Simulation summary

* Co (P6$_{3}$/mmc), pure shear stress on the (0001) plane in the [2$\bar{1}$$\bar{1}$0] direction: GGA-PBEsol (remark: past the first instability in PBEsol) d$_{min}$(Co–Co) at peak stress (neighbor pairs of the unstrained lattice) 2.36 angstrom, max. Co-Co interatomic distance at max. stress (zero-strain neighbor list) 2.65 angstrom